1. clean W(110) surface versus an a-SiO2 surface with 4.1 OH groups per nm², initial uptake of (cyclopentadienyl)tris(dimethylamido)hafnium after the inhibitor benzaldehyde (100 Pa; a layer with a one-molecule gap in each cell wherever it stays), precursor partial pressure 10 Pa: transition-state theory on r²SCAN+rVV10 (no better than guessing on published processes) (remark: this method missed its lab check on sticking probabilities; first steps on ideal surfaces, not a film's selectivity; one patch of a glass that a learned potential made; the slab has a lower form; this approach missed its lab check on selectivity; uptake on W(110) may be too high) orders of magnitude by which uptake on W(110) is faster than on SiO2 at 150 °C 0.0, orders of magnitude by which uptake on W(110) is faster than on SiO2 at 250 °C 0.0, orders of magnitude by which uptake on W(110) is faster than on SiO2 at 350 °C 0.0